Computed values

When SrMgAu2Ge2 (P-3m1) is calculated with HSE06, the density of states within about 0.2 eV of the Fermi level is 0.317 states/eV per atom. We ran r2SCAN+SOC on orthorhombic ZnPt₂In (Pmm2, no. 25) and found that its density of states within about 0.2 eV of the Fermi level is 0.263 states/eV per atom and its mean Fermi velocity is 10.57 10⁵ m/s. When NbO (Pm-3m) (at 10 GPa) is calculated with HSE06, the density of states within about 0.2 eV of the Fermi level is 0.254 states/eV per atom. When orthorhombic palladium diantimonide (Pnnm, no. 58) (uniaxial strain ∥ [010]: -2.4%) is calculated with vdW-DF3-opt2, the density of states within about 0.2 eV of the Fermi level is 0.383 states/eV per atom, the energy relative to the unstrained cell is 5.480 meV/atom and the uniaxial stress, positive in tension is -3.134 GPa. We ran PBEsol on trigonal TaTiSiC₃ (P3m1, no. 156) and found that its density of states within about 0.2 eV of the Fermi level is 0.495 states/eV per atom, its shear modulus (Hill average) is 65.42 GPa, its Young's modulus (Hill average) is 176.6 GPa, its elastic constant C11 is 334.9 GPa, its elastic constant C12 is 125.6 GPa and its elastic constant C13 is 123.0 GPa. We ran LDA on hexagonal titanium monosulphide (P6̄m2, no. 187) and found that its density of states within about 0.2 eV of the Fermi level is 0.195 states/eV per atom and its mean Fermi velocity is 2.247 10⁵ m/s. When hexagonal La₃Al₄Ge₂ (P6̄2m, no. 189) is calculated with SCAN+rVV10, the density of states within about 0.2 eV of the Fermi level is 0.329 states/eV per atom. When orthorhombic Sr₂CuSi (Amm2, no. 38) is calculated with LAK, the density of states within about 0.2 eV of the Fermi level is 0.550 states/eV per atom and the mean Fermi velocity is 3.516 10⁵ m/s. When rhombohedral PbGe₂Si₂ (R3m, no. 160) (lattice parameters set to SnGe₂Si₂ values) is calculated with LDA, the density of states within about 0.2 eV of the Fermi level is 0.081 states/eV per atom. We ran r2SCAN+D3(BJ)-ATM+SOC on tetragonal LuPd₂Ag (P4/mmm, no. 123) and found that its density of states within about 0.2 eV of the Fermi level is 0.370 states/eV per atom and its mean Fermi velocity is 2.964 10⁵ m/s. We ran HISS on Ir2C (Pnnm) and found that its density of states within about 0.2 eV of the Fermi level is 0.346 states/eV per atom. When cubic Pd₇Ga (Fm3̄m, no. 225) (lattice parameters set to Pd₇Sn values) is calculated with rev-vdW-DF2, the density of states within about 0.2 eV of the Fermi level is 1.433 states/eV per atom. When tetragonal CaIrRuGe₂ (I4̄m2, no. 119) is calculated with optB86b-vdW, the density of states within about 0.2 eV of the Fermi level is 0.505 states/eV per atom. When LaAu2ZnGa (I-4m2) is calculated with TM, the density of states within about 0.2 eV of the Fermi level is 0.621 states/eV per atom. We ran r2SCAN+D3(BJ)-ATM on Mo3B4 (Immm) and found that its density of states within about 0.2 eV of the Fermi level is 0.406 states/eV per atom. When orthorhombic ZrPd₅ (Cmmm, no. 65) is calculated with r2SCAN, the density of states within about 0.2 eV of the Fermi level is 0.357 states/eV per atom.